Formula  Space group  Theory  Calculated band gap [eV]
NiSeO3  Pnma  hybrid DFT (HSE06)  4.4